HSE06 predicts that NdTlMo2O8 (space group P4/nnc) (remark: doubtful) has a calculated largest eigenvalue gap in the neighborhood of the Fermi level of 4.575 eV.

PBEsol gives tetragonal LaYAuZn (space group P4mm) an elastic-constant Debye temperature T_D of 211.7 K.

r2SCAN predicts that trigonal AlIn2B3P3Sb3 (space group P31m) has a bulk modulus K of 82 GPa.

r2SCAN+SOC gives a N dopant on a S site (site 4 of 5) in monoclinic ordered SnMoS3.5Te0.5 (space group Cm) (1 in 28) a near-Fermi-level density of states (DOS, window half-width ≈ 0.4 eV) of 0.365 states/eV per atom.

PBEsol gives a (110)-oriented surface of tetragonal PtAuAgZn (space group P4mm) (8.1 Å film) (remark: doubtful) a near-Fermi-level density of states (DOS, window half-width ≈ 0.2 eV) of 0.380 states/eV per atom.

GAM gives rhombohedral Ni3CdO7 (space group R-3) a formation energy per atom of -0.36 eV/atom.

HSE06 predicts that the (001) surface of SnZnO2 (space group P-1) (22.2 Å film) has a conduction band minimum below the vacuum level of 3.36 eV.

rMS-RPBEl predicts that a Ga dopant on an Al site in D0c Pt3Al (1 in 8) (remark: doubtful: it includes the strain energy of another functional's geometry) has an energy of substitution of 1.11 eV.